Calculated properties

compound & symmetry & system & functional & remark & result \\
\hline
Co$_{7}$GeSi & P3m1, No. 156 & at 9 GPa & PBE & - & magnetic moment 0.93 μB/atom \\
TiSSe & - & two-dimensional structure, on the lattice of SnSSe & MS2 & doubtful & electron affinity 5.49 eV \\
aluminum antimonate (AlSbO$_{4}$) & P3$_{1}$21, No. 152 & - & LDA & - & calculated smallest direct gap 2.523 eV \\
Fe3Pt2Pd3Ag4 & P2/m & - & PW91 & not the ground state & density of states within about 0.4 eV of the Fermi level 0.887 states/eV per atom; spin polarisation near the Fermi level -65.36 %; largest spin moment on one atom 3.099 μB \\